DFT results

Task: estimate the PBEsol result for HfGeO4 [I-4m2] (on the lattice of TiGeO4).
Answer: elastic modulus C33 318.0 GPa, elastic modulus C44 8.08 GPa and Poisson's ratio (Voigt–Reuss–Hill average) 0.439